HgB₃O₅ in P1̄ / r2SCAN+rVV10 / magnetization M 0.00 Bohr magnetons per atom
GeAs₂Te₄ in R3̄m / vdW-DF3-opt2 / magnetization M 0.00 Bohr magnetons per atom
NaZn2AlSe4 in R-3m / r2SCAN+rVV10 / magnetization M 0.00 Bohr magnetons per atom
Be₁₅Re₂Gd₂ in R3̄m / r2SCAN / magnetization M 0.00 Bohr magnetons per atom
Rb2LiFeO4 in Cmc21 / PBE0 / magnetization M 0.38 Bohr magnetons per atom
Ar2SrMoF6 in Fm-3m / r2SCAN+U (remark: the magnetic order is undecided) / magnetization M 0.00 Bohr magnetons per atom
Cs4HgSb2 in R-3m / r2SCAN+rVV10 / magnetization M 0.00 Bohr magnetons per atom
Pt5CdAs in P4/mmm / r2SCAN / magnetization M 0.00 Bohr magnetons per atom
EuGe2-type BaSi₂ / r2SCAN / magnetization M 0.00 Bohr magnetons per atom
Ce3TlN in Pm-3m / r2SCAN (remark: the magnetic order is undecided) / magnetization M 0.00 Bohr magnetons per atom
Ni₈O₉ in C2/m / r2SCAN+U (remark: the magnetic order is undecided) / magnetization M 0.12 Bohr magnetons per atom
SrTlCs₂Br₅ in Cmc2₁ / r2SCAN+rVV10 / magnetization M 0.00 Bohr magnetons per atom
ThInF₇ in C2 / HSE06 / magnetization M 0.00 Bohr magnetons per atom
CrVO(PO4) in Imma / r2SCAN+rVV10 / magnetization M 0.00 Bohr magnetons per atom
Mn₄La₂Ba₂O₁₁ in I4/mmm / r2SCAN+U / magnetization M 0.00 Bohr magnetons per atom
FeCoLa₂O₆ in R3̄ / r2SCAN+rVV10 / magnetization M 0.50 Bohr magnetons per atom
NiLaSi in I4₁md / PBE / magnetization M 0.00 Bohr magnetons per atom
InNbO4 in P2/c / r2SCAN / magnetization M 0.00 Bohr magnetons per atom
ZrRe4Si2 in Cmmm / r2SCAN / magnetization M 0.00 Bohr magnetons per atom
CuErBaSe₃ in Cmcm / HSEsol (remark: 4f moments left out) / magnetization M 0.00 Bohr magnetons per atom
Ga₂Hf in I4₁/amd / PBE / magnetization M 0.00 Bohr magnetons per atom
trigonal Mg₃As₂ / PBE / magnetization M 0.00 Bohr magnetons per atom
LiCaBi in F-43m / HSE06 / magnetization M 0.00 Bohr magnetons per atom
half-Heusler ZnLiP / HSE06 / magnetization M 0.00 Bohr magnetons per atom